Simulation summary

one-shot HSE06 on r2SCAN+rVV10 orbitals and geometries predicts that a free-standing (011) slab of polar orthorhombic (Pca21) ZrO₂ with 8 cation layers (polar axis c, at +3% biaxial strain, bare, faces named by its polarization as cut) (remark: not checked against measurements; the film left that phase as it relaxed, and what it became depends on the search; the k-mesh can miss a band edge) has an IE (positive polar face) of 7.05 eV, an ionization energy (IE) at the face with negative polarization charge of 7.05 eV, an EA (positive polar face) of 1.61 eV, an electron affinity (EA) on the face with negative polarisation charge of 1.61 eV and a computed E_gap (counting any surface states) of 5.45 eV. r2SCAN+rVV10 gives a free-standing (110) slab of polar orthorhombic (Pca21) HfO₂ with 8 cation layers (polar axis c, 2×1 cell, bare) (remark: not checked against measurements; the k-mesh can miss a band edge) a two-surface average ionization energy (IE) of 5.85 eV, an electron affinity referenced to the mean vacuum level of the two surfaces of 1.61 eV and a computed E_gap (counting any surface states) of 4.24 eV. one-shot HSE06 on r2SCAN+rVV10 orbitals and geometries gives a free-standing (0001) film of 4 cation layers cut from wurtzite (P63mc) ZnO (2×2 cell, with 2 × (F⁻ added on the positive face and H⁺ added on the negative face) per 36 Å² cell) (remark: not checked against measurements; sensitive to the arrangement of H; the k-mesh can miss a band edge) an IE (positive polar face) of 7.91 eV, an ionization energy (IE) at the face with negative polarization charge of 6.04 eV, an EA (positive polar face) of 4.93 eV, an electron affinity (EA) on the face with negative polarisation charge of 3.06 eV and a computed E_gap (counting any surface states) of 2.97 eV. r2SCAN+rVV10 gives a substrate-free HfO₂ film 6 cation layers thick, cut parallel to the (1̄11) plane of the monoclinic P21/c crystal (bare, doped with 1 Mg for Hf and 1 O vacancy per 44 Å² cell, dopants in the outermost cation layer) (remark: not checked against measurements; the k-mesh can miss a band edge) an ionization energy of the surface near the dopants of 6.55 eV, a far-side ionization potential (IP) of 6.84 eV, an EA (surface nearest the dopants) of 2.36 eV, an electron affinity of the far surface of 2.65 eV and a computed E_gap (counting any surface states) of 4.19 eV. r2SCAN+rVV10 gives a free-standing (101) film of 6 cation layers cut from rutile (P42/mnm) SnO2 (at +2% biaxial strain, bare) (remark: not checked against measurements; the k-mesh can miss a band edge) a two-surface average ionization energy (IE) of 7.42 eV, an electron affinity referenced to the mean vacuum level of the two surfaces of 6.33 eV and a computed E_gap (counting any surface states) of 1.09 eV. r2SCAN+rVV10 predicts that a free-standing (100) film of 6 cation layers cut from brookite (Pbca) TiO2 (indexed on a 9.2 × 5.4 × 5.1 Å cell, with 3 HF taken up on each face per 28 Å² cell) (remark: the same calculation in HSE06 missed its lab check; some molecules are loosely bound and turn easily; sensitive to the arrangement of H; the k-mesh can miss a band edge) has an average bulk-referenced IP of the two surfaces of 7.97 eV. one-shot HSE06 on r2SCAN+rVV10 orbitals and geometries predicts that a free-standing (-111) film of 6 cation layers cut from monoclinic (P21/c) Hf0.5Zr0.5O2 (Hf and Zr in alternate planes, bare, doped with 1 Si for Hf per 44 Å² cell, dopants in the second cation layer) (remark: not checked against measurements; the k-mesh can miss a band edge) has an ionization energy of the surface near the dopants of 7.17 eV, a far-side ionization potential (IP) of 7.58 eV, an EA (surface nearest the dopants) of 2.23 eV, an electron affinity of the far surface of 2.63 eV and a computed E_gap (counting any surface states) of 4.94 eV. r2SCAN+rVV10 gives the 6-cation-layer free-standing (101̄0) slab of hexagonal wurtzite AlN (P63mc) (3×2 cell, bare) (remark: the same calculation in HSE06 missed its lab check; the k-mesh can miss a band edge) an average bulk-referenced IP of the two surfaces of 6.26 eV.